Simulation summary

At the r2SCAN level, orthorhombic La3Pt3P2(1 1 0) (space group Cmcm, #63) (slab thickness = 7.8 Å) shows an electronic DOS in a window of about ±0.2 eV centered on the Fermi energy of 0.573 states/eV per atom.